A Ga atom (bonded to 4 O; 3.49 Å from the defect) at interstitial H (charge +1; as a hydroxyl; nearest metals Zn at 2.5 Å, Zn at 2.7 Å, Zn at 2.8 Å, Ga at 2.8 Å and Ga at 3.1 Å) in a-Ga-Zn-O (cation ratio Ga:Zn = 1:2) was studied in HSE06 on r²SCAN geometries (remark: such values missed their lab check; a learned potential made the glass; includes a lasting rearrangement of the glass; the sign means little, as η is near 1), where its quadrupole coupling C_Q of ⁷¹Ga equals -28.3 MHz.
a substrate-free (-201) film of beta-Ga2O3 (C2/m) made up of 2 cationic layers (clean slab, indexed to a 12.2 × 3.0 × 5.8 Å bulk cell) was studied in PBEsol on r²SCAN+rVV10 geometries (remark: not checked against measurements; the film left that phase as it relaxed, and what it became depends on the search), where its excess energy per surface area (mean of both faces, relative to the crystal) equals 0.718 J/m², its energy relative to the bulk β (C2/m) phase equals 502.5 meV per cation and its magnitude of the difference between its faces' vacuum levels equals 1.17 eV.
Within HSE06 hybrid DFT, a Ta dopant on a B site in hexagonal BN (Δμi = 0 for all elements, relative to the elemental phases) (remark: a hybrid suits this metal reservoir poorly; not checked against measurements) is found to have a formation energy with Fermi level at valence band top (charge -2) of 15.95 eV.
Within RPBE on rescaled r²SCAN geometries, a suspended (110)-oriented film, 1.03 nm in thickness, of PtAl (space group #198) (18-atomic-layer slab, Al-terminated on both sides, unrelaxed spacing of 0.65 Å to the subsurface Al/Pt layer, T = 300 K, transport along [1-10]) (remark: not checked against measurements) is found to have a ballistic conductance per width (Fermi level shifted by -0.2 eV) of 6.09 G₀/nm, a ballistic conductance per width (Fermi level shifted by -0.1 eV) of 5.82 G₀/nm, a ballistic conductance per width (Fermi level shifted by +0.1 eV) of 5.00 G₀/nm and a ballistic conductance per width (Fermi level shifted by +0.2 eV) of 4.97 G₀/nm.
Within ωB97M-V without VV10//ωB97X-D3(BJ), gaseous NbI4 (name: niobium tetraiodide) (remark: not checked against measurements) is found to have a mean static electronic polarizability of 28.7 Å³.
the protolysis reaction Rh(CH2CHCH2)3(g) + (CH3)2NNH2(g) → Rh(CH3N(CH3)NH)(CH2CHCH2)2(g) + CH3CHCH2(g) was studied in PW6B95-D3(BJ)//ωB97X-D3(BJ) (remark: the same calculation in ωB97M-V missed its lab check on activation energies), where its activation enthalpy at 298 K (from separated reactants, singlet path) equals 71.6 kJ/mol.
the aqueous cleavage of the Si-N bond of Si(NH2)2F-NHSiH3 (a cluster model of silicon nitride) by water (helped by H2SO4) (3 further explicit waters, etchant at 1 mol/L, its parts already together, associative path) was studied in r²SCAN-D4/SMD//B3LYP-D4 (remark: this method missed its lab check), where its Gibbs energy of the seventh intermediate relative to the separated reactants (adduct, 25 °C) equals -96.7 kJ/mol, its Gibbs energy of the eighth intermediate relative to the separated reactants (adduct, 25 °C) equals -104.8 kJ/mol, its Gibbs energy of the ninth transition state relative to the separated reactants (Si-N breaks, 25 °C) equals -89.5 kJ/mol and its Gibbs energy of the product complex relative to the separated reactants (25 °C) equals -130.6 kJ/mol.
gaseous MoOI2 was studied in PBE0-D3(BJ), where its energy of the broken-symmetry singlet relative to the triplet equals 26.9 kJ/mol.
Within CCSD(T)//ωB97X-D3(BJ), the gas-phase dissociative ionization e⁻ + ZrCpH3 → ZrCpH2⁺ + H + 2 e⁻ (remark: not checked against measurements) is found to have a thermochemical threshold energy at 0 K of 9.42 eV.
MoOBr3 (space group P21/c) was studied in rev-vdW-DF2 (remark: not checked against measurements; open d shells are described poorly without a U), where its energy of formation (from solid Mo and O₂ gas and Br₂ gas) equals -1.16 eV per atom.
the reaction GeCl(NH2)2(g) + e⁻ → Ge(NH2)2⁺(g) + Cl(g) + 2e⁻ was studied in ωB97M-V//ωB97X-D3(BJ) (remark: not checked against measurements), where its thermochemical threshold energy at 0 K equals 10.66 eV.
Within ωB97X-D3(BJ), gaseous AsH(tBu) (name: (tert-butyl)hydridoarsenic) is found to have a Hirshfeld charge on the As atom of 0.07 e, a Hirshfeld charge on the lone H on the central As of -0.03 e, a Hirshfeld charge on the tert-butyl ligand of -0.04 e, a Hirshfeld spin population on the As atom of 0.89, a Hirshfeld spin population on the lone H on the central As of 0.03 and a Hirshfeld spin population on the tert-butyl ligand of 0.09.
H2 adsorbed on a full inhibitor layer of butylphosphonic acid (bound by BuPO3H2 + OH* → PC4H10O3* + H2O; 4.5 per nm²) on hydroxylated m-ZrO2(-111), bridging OH coverage 4.5 nm⁻² (1.33 nm² periodic slab model) was studied in transition-state theory on r²SCAN+rVV10 (remark: this method missed its lab check on layers' densities and losses; the reference surface relaxed to a lower form), where its log10 of the prefactor of molecular desorption in s⁻¹ (250 °C) equals 11.6, its log10 of the rate constant of molecular desorption in s⁻¹ (150 °C) equals 12.0, its log10 of the rate constant of molecular desorption in s⁻¹ (250 °C) equals 12.0, its log10 of the rate constant of molecular desorption in s⁻¹ (350 °C) equals 11.9 and its log10 of the rate constant of molecular desorption in s⁻¹ (450 °C) equals 11.8.
A N dopant on an O site paired with a H interstitial in ZnO (charge +1, spin 1/2, about Cs symmetry, nucleus: N with 1 H at 1.03 Å and 3 Zn at 1.98 to 2.30 Å, part of the defect and with the most spin) was studied in DD-PBE0 on HSE06 geometries, where its isotropic ¹⁴N hyperfine coupling a equals 25.9 MHz, its axial ¹⁴N hyperfine coupling b (A∥ = a + 2b) equals 35.9 MHz and its net spin on the atom (in its Voronoi cell) equals 0.715 electrons.
Within HSE06 hybrid DFT, missing O atom near the interface of amorphous HfO2 with amorphous Al2O3 (1.7 Å from interface 2 in a-HfO2, coordinated by 1 Al and 2 Hf) (remark: one site in one model; includes a wider rearrangement of the stack; the carrier is trapped on other atoms nearby; not converged with the cell's size; a lower structure may be missing; this method missed its lab check) is found to have a transition level above valence band of amorphous HfO2 (+2/+1) of 4.18 eV, a transition level below conduction band of amorphous HfO2 (+2/+1) of 1.38 eV, a transition level above valence band of amorphous Al2O3 (+2/+1) of 3.93 eV and a transition level below conduction band of amorphous Al2O3 (+2/+1) of 1.51 eV.
Within r2SCAN meta-GGA, an In atom (bonded to 6 O; 2.96 Å from the defect) at interstitial H (charge -1; as a hydroxyl; nearest metals Zn at 2.7 Å, In at 2.7 Å, In at 2.8 Å, Zn at 2.8 Å and In at 3.0 Å) in a-In-Zn-O (cation ratio In:Zn = 1:1) (remark: such values missed their lab check, which had only other elements; a learned potential made the glass; it may ionize in a larger cell; metals trap two of the electrons, and in HSE06 such forms are almost never as stable as charge +1; includes a lasting rearrangement of the glass) is found to have a quadrupole coupling C_Q of ¹¹⁵In of -261 MHz and a field-gradient asymmetry η of 0.52.
the gas-phase ion-pair formation e⁻ + SMe → H2CS⁺ + H⁻ + e⁻ (parent molecule: methanethiyl radical) was studied in ωB97M-V//ωB97X-D3(BJ) (remark: not checked against measurements), where its thermochemical threshold energy at 0 K equals 10.73 eV.
Within HSE06-D3(BJ)//r²SCAN+rVV10, the reaction Cl* + H* → HCl(g) (recombinative desorption) at two bonded surface atoms (Si-Cl and Si-H) on otherwise H-covered Si(110) (1.25 nm² cell) (remark: r2SCAN+rVV10 missed its lab check on barriers) is found to have an activation barrier of 2.74 eV, a reverse barrier (from the adsorbed products) of 0.02 eV and an overall barrier (largest rise from any state to a later one, desorption included) of 3.06 eV.
Within transition-state theory on r²SCAN+rVV10, the reaction Hf(MeCp)2Me(OMe) → Hf(MeCp)2(OMe)* + Me* (Hf(MeCp)2Me(OMe) = methoxo(methyl)bis(methylcyclopentadienyl)hafnium) at a full inhibitor layer of trimethoxy(propyl)silane (bound by Si(nPr)(OMe)3 → SiC5H13O2* + CH2O* + ½ H2; 2.0 per nm²), less one molecule per cell, on bare (110) face of tungsten (1.48 nm² supercell, gas pressure 10 Pa) (remark: not checked against measurements; from a constrained structure, not a true saddle; the reference layer relaxed to a lower form; with estimated vibrations) is found to have a Arrhenius activation energy of the reaction from the adsorbed state (250 °C) of 0.50 eV, a log10 of the prefactor of the reaction from the adsorbed state in s⁻¹ (250 °C) of 13.1, a log10 of the rate constant of the reaction from the adsorbed state in s⁻¹ (250 °C) of 8.3 and a log10 of the forward rate per site in s⁻¹, ignoring the reverse reaction (250 °C) of 4.1.
Within PBE0-D3(BJ)/SMD//B3LYP-D4 with 12 explicit outer waters, the aqueous equilibrium [Cd(OH)3(H2O)2]⁻ ⇌ [Cd(OH)4]²⁻ + H2O + H⁺ (remark: the same calculation in ωB97M-V/SMD missed its lab check; the method's mean absolute error on like measurements is 2.2 log units) is found to have a pKa at 25 °C of 12.5.
A Mg dopant on a Zr site in orthorhombic PbZrO3 (Δμi = 0 for all elements, relative to the elemental phases) was studied in HSE06 hybrid DFT (remark: a hybrid suits this metal reservoir poorly; not checked against measurements), where its formation energy with Fermi level in mid gap equals 3.96 eV, its most stable charge with Fermi level in mid gap equals -2 e, its formation energy with Fermi level at valence band top (charge 0) equals 6.84 eV and its formation energy with Fermi level at valence band top (charge -2) equals 7.85 eV.
An O atom (in Cl3H2Hf2O3; bonded to H and Hf; accepting an H bond from O) of the adsorbed product of the step Hf-O-H* + HfCl4 → Hf-O-HfCl3* + HCl (earlier: HfCl4 binds at O-H and loses Cl as HCl, then H2O replaces the grafted group's Cl with OH, releasing HCl (three times)) on α-cristobalite SiO2(101) with 4.9 Q³ silanols/nm² (at a coverage of 0.61/nm²) was studied in PBEsol ΔSCF on r²SCAN+rVV10 geometries (remark: not checked against measurements; the product may have lower forms), where its core-level O 1s binding-energy shift (relative to O bonded to 2 H in gaseous H2O) equals -1.73 eV.
Within r²SCAN+rVV10, a C atom (in C12H27HfO3; bonded to 3 H and C; one of 9 alike) of the adsorbed product of the step N-H* + Hf(OtBu)4 → N-Hf(OtBu)3* + tBuOH on β-Si3N4(0001) (6.0 NH2/nm², 6.0 NH/nm²) (at a coverage of 0.67/nm²) (remark: the product may have lower forms) is found to have a bond length C-H of 1.09 Å, a bond length C-C of 1.53 Å and a height above the adsorbate-free surface's top heavy atom of 3.6 Å.
the aqueous conversion of [SiO2F2]²⁻ (tetrahedral, singlet) to [SiOF2(OH)2]²⁻ (trigonal bipyramidal, singlet) (mass-balanced with liquid-phase water) was studied in LC-ωPBE-D3(BJ)/SMD//B3LYP-D4 with no outer waters (remark: not checked against measurements), where its standard Gibbs energy change at 25 °C equals 13.1 kJ/mol.